antiperovskite La3AlN in Pm-3m, (210) surface; r²SCAN; surface energy γ: 1.0 J/m^2
Tl₂SnSe₅ in I4/mcm, (1 1 0) surface; r2SCAN+rVV10 (remark: may be polar); surface energy γ: 0.5 J/m^2